Calculated properties

* reaction Ir(MeCp)(chd)* → Ir(cyclo[C(CH2)CHCHCHCH])(chd)* + H* on Ir(100), chd: 1,3-cyclohexadiene: harmonic transition-state theory on optB88-vdW//rev-vdW-DF2 (remark: the same calculation in rev-vdW-DF2 missed its lab check on barriers) log10 of the reactive sticking coefficient at 300 °C 0.0
* reaction Rh(cod)(Cp)* → Rh(cyclo[CCHCHCHCH])(cod)* + H* on Rh(211) precovered with 7.9 O per nm², 1.78 nm² cell, cod: 1,5-cyclooctadiene: harmonic transition-state theory on optB88-vdW//rev-vdW-DF2 (remark: the same calculation in rev-vdW-DF2 missed its lab check on clean surfaces' barriers; the surface itself rearranges; the layer rearranges into a higher form than its reference, and a lower one may exist; may be too fast, as any rise to the separated fragments isn't counted) base-10 logarithm of the reaction probability per incident gas molecule at 300 °C, if not blocked by the layer -4.3
* reaction Ru(cymene)(tmm)* → Ru(cyclo[C(C(CH3)2)CHCHC(CH3)CHCH])(tmm)* + H* on Ru(0001) precovered with 7.5 NH per nm², 1.59 nm² cell, cymene: p-cymene, tmm: trimethylenemethane: harmonic transition-state theory on rev-vdW-DF2 (remark: this method missed its lab check on clean surfaces' barriers; the layer has a lower arrangement that the search missed; any barrier to entering the layer is left out; may be too fast, as any rise to the separated fragments isn't counted) base-10 logarithm of the reaction probability per incident gas molecule at 300 °C, if not blocked by the layer -5.4
* surface reaction H2O2_ads → OOH_ads + H_ads on Mo(110) with 12.5 × 10¹⁴ cm⁻² of preadsorbed CO, 1.12 nm² cell: harmonic transition-state theory on r2SCAN+rVV10//rev-vdW-DF2 (remark: the same calculation in rev-vdW-DF2 missed its lab check on clean surfaces' barriers; the barrier may be far too high, as the path may not begin at the reactant's lowest pose; any barrier to entering the layer is left out; only an estimate, as no saddle converged; may be too fast, as any rise to the separated fragments isn't counted; a reactant or product has no intact minimum) base-10 logarithm of the reaction probability per incident gas molecule at 300 °C, if not blocked by the layer -0.2
* reaction Ni(CH2CHCH2)(Cp)* → Ni(Cp)* + CH2CHCH2* on Ni-terminated δ-Ni2Si(100) (axes b < a < c) precovered with 7.6 H per nm², 1.05 nm² cell: harmonic transition-state theory on RPBE//rev-vdW-DF2 (remark: the layer rearranges into a higher form than its reference, and a lower one may exist; close to its periodic image, so may depend on the cell's size; a lower path may have been missed; only an estimate, as no saddle converged; may be too fast, as any rise to the separated fragments isn't counted) base-10 logarithm of the reaction probability per incident gas molecule at 300 °C, if not blocked by the layer -9.5
* splitting of surface-bound WCl5 into adsorbed WCl4 and one chlorine adatom on the silicon-terminated (112) face of tetragonal WSi2 precovered with 5.6 iodine atoms per square nanometer, 1.24 nm² cell: harmonic transition-state theory on rev-vdW-DF2 (remark: this method missed its lab check on clean surfaces' barriers; the layer has a lower arrangement that the search missed; the surface itself rearranges; the layer rearranges into a higher form than its reference, and a lower one may exist; may include a further rebuilding of the surface; any barrier to entering the layer is left out; may be too fast, as any rise to the separated fragments isn't counted) base-10 logarithm of the reaction probability per incident gas molecule at 300 °C, if not blocked by the layer -3.2
* reaction Mo(C6H6)2* → Mo(cyclo[CCHCHCHCHCH])(C6H6)* + H* on Si-terminated tetragonal MoSi2(112) precovered with 19.4 Mo per nm², 1.65 nm² cell: harmonic transition-state theory on optB88-vdW//rev-vdW-DF2 (remark: the same calculation in rev-vdW-DF2 missed its lab check on clean surfaces' barriers; the barrier may be far too high, as the path may not begin at the reactant's lowest pose; the surface itself rearranges; may be too fast, as any rise to the separated fragments isn't counted) log10 of the reactive sticking coefficient at 300 °C 0.0
* reaction Ti(N(CH3)2)3(Cp)* → Ti(cyclo[CCHCHCHCH])(N(CH3)2)3* + H* on Si-terminated C54-TiSi2(111) precovered with 8.8 Si per nm², 1.82 nm² cell: harmonic transition-state theory on RPBE//rev-vdW-DF2 (remark: the search may have missed a lower arrangement of the layer; the barrier may be too low, as DFT didn't follow the whole path; may be too fast, as any rise to the separated fragments isn't counted) log10 of the reactive sticking coefficient at 300 °C -22.9
* reaction SiCl4* → SiCl3* + Cl* on Si-terminated PtSi(011) (axes b < a < c) precovered with 5.7 Cl per nm², 1.58 nm² cell: harmonic transition-state theory on rev-vdW-DF2 (remark: this method missed its lab check on clean surfaces' barriers; the barrier may be too high, as the path starts above the reactants' lowest state; the saddle has no imaginary mode on a rigid slab; the layer rearranges into a higher form than its reference, and a lower one may exist; may be too fast, as any rise to the separated fragments isn't counted) base-10 logarithm of the reaction probability per incident gas molecule at 300 °C, if not blocked by the layer -20.2
* reaction CoCp(CO)2* → Co(cyclo[CCHCHCHCH])(CO)2* + H* on Co/Si-terminated CoSi(100) precovered with 6.4 Cl per nm², 1.56 nm² cell: harmonic transition-state theory on optB88-vdW//rev-vdW-DF2 (remark: the same calculation in rev-vdW-DF2 missed its lab check on clean surfaces' barriers; any barrier to entering the layer is left out; may be too fast, as any rise to the separated fragments isn't counted) base-10 logarithm of the reaction probability per incident gas molecule at 300 °C, if not blocked by the layer -1.4
* the reaction SiH2I2* → SiHI2* + H* on Si-terminated NiSi2(111) precovered with 1.7 PF3 per nm², 1.15 nm² cell: harmonic transition-state theory on rev-vdW-DF2 (remark: this method missed its lab check on clean surfaces' barriers; any barrier to entering the layer is left out) base-10 logarithm of the reaction probability per incident gas molecule at 300 °C, if not blocked by the layer -3.9
* the reaction SiH3CH3* → SiH2CH3* + H* on Si-terminated MnP-type RhSi(011) (axes b < a < c) precovered with 10.1 F per nm², 1.58 nm² cell: harmonic transition-state theory on rev-vdW-DF2 (remark: this method missed its lab check on clean surfaces' barriers; the layer has a lower arrangement that the search missed; the surface itself rearranges; counts from the reactant's rearranged layer; may include a further rebuilding of the surface; the barrier may be too low, as DFT didn't follow the whole path; any barrier to entering the layer is left out) base-10 logarithm of the reaction probability per incident gas molecule at 300 °C, if not blocked by the layer 0.0
* the reaction SiH2Cl2* → SiH2Cl* + Cl* on Ni/Si-terminated NiSi(111) precovered with 1.7 CH2CHCH2 per nm², 1.16 nm² cell: harmonic transition-state theory on rev-vdW-DF2 (remark: this method missed its lab check on clean surfaces' barriers; any barrier to entering the layer is left out; the saddle is mainly another motion than the bond's breaking) base-10 logarithm of the reaction probability per incident gas molecule at 300 °C, if not blocked by the layer -1.3
* the reaction Al(CH3)2Cl* → Al(CH3)2* + Cl* on Al-terminated RuAl(100) precovered with 3.1 (Cp) per nm², 1.61 nm² cell: harmonic transition-state theory on RPBE//rev-vdW-DF2 (remark: the barrier may be far too high, as the top wasn't joined to the reactant; any barrier to entering the layer is left out; no saddle, as the path falls straight to the products; may be too fast, as any rise to the separated fragments isn't counted) base-10 logarithm of the reaction probability per incident gas molecule at 300 °C, if not blocked by the layer -20.7
* reaction AlCl3* → AlCl2* + Cl* on Al-terminated θ-CuAl2(001) precovered with 2.2 hfac per nm², 1.83 nm² cell, hfac: hexafluoroacetylacetonate: harmonic transition-state theory on r2SCAN+rVV10//rev-vdW-DF2 (remark: the same calculation in rev-vdW-DF2 missed its lab check on clean surfaces' barriers; the surface itself rearranges; counts from the reactant's rearranged layer; the search may have missed a lower arrangement of the layer; may be too fast, as any rise to the separated fragments isn't counted) base-10 logarithm of the reaction probability per incident gas molecule at 300 °C, if not blocked by the layer 0.0
* decomposition of adsorbed AlI3 to adsorbed AlI2 and adsorbed I on aluminum-terminated Al3Ti(110) with 17.1 preadsorbed aluminum atoms per square nanometer, 1.4 nm² cell: harmonic transition-state theory on RPBE//rev-vdW-DF2 (remark: may be too fast, as any rise to the separated fragments isn't counted) log10 of the reactive sticking coefficient at 300 °C -0.4